Calculated properties

NbAl3 in I4/mmm by optB86b-vdW on r2SCAN geometries => formation energy from the elements -0.42 eV atom⁻¹